Simulation summary

1. tetragonal MnFeNi2 intermetallic (P4/mmm, No. 123), (110) facet, film thickness 5.6 Å: GGA-PBEsol (remark: doubtful: it includes the strain energy of another functional's geometry) surface energy σ 2.71 J/m2
2. hcp Ni (P63/mmc), (0001) surface, 8.2 Å film: GGA-PBE surface energy σ 1.85 J/m2 [expt.: Ni (Fm-3m): mean surface energy = 1.94 J/m² (at melting point, in vacuum, zero creep)]
3. monoclinic calcium diantimonide (CaSb2) (P21/m, No. 11), (010) facet, film thickness 6.4 Å: PET-OMat-S (machine-learned potential) surface energy σ 0.61 J/m2
4. Ta2O5 (Cmmm), (010) surface, 13.0 Å film: r²SCAN surface energy σ 0.79 J/m2
5. tetragonal Cu1 In2 P1 S2 (I-4m2, No. 119), (100) facet, film thickness 8.0 Å: revPBE (remark: doubtful: it includes the strain energy of another functional's geometry) surface energy σ 0.37 J/m2
6. alpha-elemental tantalum, (001) facet, film thickness 5.0 Å: GGA-PBEsol surface energy σ 2.73 J/m2 [expt.: Ta (Im-3m): mean surface energy = 2.5 J/m² (at the melting point)]
7. monoclinic ordered Hf0.5Ti0.5O2 (P2/c, No. 13), (001) facet, film thickness 5.1 Å: MACE-MPA-0+D3(BJ) (machine-learned potential) surface energy σ 1.29 J/m2
8. BaSrHf2O6 (I-42m), (100) surface, 5.9 Å film: MACE-MPA-0 (machine-learned potential) surface energy σ 0.97 J/m2
9. monoclinic Ge1 Hf1 Si3 Ti1 (C2, No. 5), (100) facet, film thickness 4.3 Å: r²SCAN surface energy σ 1.44 J/m2
10. orthorhombic cobalt ditelluride (CoTe2) (Pnnm, No. 58), (010) facet, film thickness 12.4 Å: r²SCAN (remark: doubtful: it includes the strain energy of another functional's geometry) surface energy σ 0.22 J/m2
11. orthorhombic SrZrAg2Ga2 intermetallic (Imm2, No. 44), (100) facet, film thickness 8.6 Å: MACE-MPA-0 (machine-learned potential) surface energy σ 1.04 J/m2
12. Mg2HgZn2Te5 (R3m), (11-20) surface, 9.0 Å film: PBEsol+D3(BJ) surface energy σ 0.55 J/m2
13. rhombohedral ordered ZnS0.5Se0.5 (R3m, No. 160), (11-20) facet, film thickness 7.8 Å: GGA-PBEsol surface energy σ 0.44 J/m2
14. tetragonal RhTaO4 (rhodium tantalum oxide) (I41md, No. 109), (110) facet, film thickness 9.5 Å: GGA-PBEsol surface energy σ 1.48 J/m2
15. AuCu3-type YIn3 (Pm-3m), (111) surface, 8.1 Å film: r²SCAN (remark: doubtful: it includes the strain energy of another functional's geometry) surface energy σ 0.79 J/m2
16. orthorhombic C1 Hf2 N2 Ti1 (Imm2, No. 44), (010) facet, film thickness 11.3 Å: MACE-MPA-0 (machine-learned potential) surface energy σ 1.56 J/m2
17. LaH3 (Fm-3m), (110) surface, 7.8 Å film: PET-OMat-S (machine-learned potential) surface energy σ 0.69 J/m2
18. SrCd2Sb2 (P-3m1), (11-20) surface, 7.2 Å film: GGA-PBE surface energy σ 0.45 J/m2
19. hcp Mn (P63/mmc), (0001) surface, 8.0 Å film: GGA-PBE (remark: doubtful) surface energy σ 2.63 J/m2
20. B2 ruthenium monoaluminide, (110) facet, film thickness 4.2 Å: GGA-PBEsol (remark: doubtful: it includes the strain energy of another functional's geometry) surface energy σ 2.65 J/m2
21. monoclinic HfWO4 (hafnium tungsten oxide) (P21, No. 4), (100) facet, film thickness 9.8 Å: PW91 (remark: doubtful: it includes the strain energy of another functional's geometry) surface energy σ 1.32 J/m2
22. YNbO4 (P21), (100) surface, 10.2 Å film: SevenNet-0+D3(BJ) (machine-learned potential) surface energy σ 1.20 J/m2
23. monoclinic AgAl6 intermetallic (C2/m, No. 12), (100) facet, film thickness 4.3 Å: GGA-PBE (remark: doubtful: it includes the strain energy of another functional's geometry) surface energy σ 1.00 J/m2
24. tetragonal C1 N1 V2 (P4/mmm, No. 123), (110) facet, film thickness 8.3 Å: r²SCAN (remark: doubtful: it includes the strain energy of another functional's geometry) surface energy σ 1.32 J/m2
25. β-tritin tetranitride, (0001) facet, film thickness 6.9 Å: GGA-PBE surface energy σ 1.48 J/m2
26. L12 TaCo3 (Pm-3m, No. 221), (111) facet, film thickness 8.3 Å: GGA-PBEsol surface energy σ 3.09 J/m2
27. trigonal magnesium silicon nitride (MgSiN2) (P3m1, No. 156), (11-20) facet, film thickness 9.3 Å: PET-OMAD-S (machine-learned potential) surface energy σ 0.92 J/m2
28. Ge2N2O (Cmc21), (010) surface, 11.7 Å film: GGA-PBE surface energy σ 1.45 J/m2
29. hexagonal ordered TiSi0.5Ge0.5 (P-6m2, No. 187), (010) facet, film thickness 7.0 Å: optB88-vdW (remark: doubtful: it includes the strain energy of another functional's geometry) surface energy σ 1.97 J/m2
30. Li2PbGeS4 (I-42m), (100) surface, 6.5 Å film: r²SCAN surface energy σ 0.43 J/m2
31. B1 zirconium(IV) carbide, (001) facet, film thickness 14.0 Å: DFT-LDA (remark: doubtful: it includes the strain energy of another functional's geometry) surface energy σ 1.95 J/m2 [expt.: ZrC (Fm-3m): mean surface energy = 0.9 J/m²]
32. Th2S3-type dititanium trioxide (Pnma, No. 62), (001) facet, film thickness 12.3 Å: AM05 (remark: doubtful: it includes the strain energy of another functional's geometry) surface energy σ 2.04 J/m2